First-principles data

(33-65) TB in WC-type TaN
functional: r²SCAN
remark: not checked against measurements
bulk cleavage energy on the grain boundary planes: 6.87 J/m^2

symmetric [1-210] tilt GB on the (20-25) plane in hcp Hf
functional: r²SCAN
remark: not checked against measurements
bulk cleavage energy on the grain boundary planes: 4.17 J/m^2